We ran rev-vdW-DF2 on the surface reaction CH$_{2}$CH_ads → C$_{2}$H$_{2}$_ads + H_ads on single-crystal Ru(0001) (remark: this method missed its lab check) and found that its E$_{TS}$ − E$_{IS}$, with the adsorbed reactant as initial state is 0.38 eV.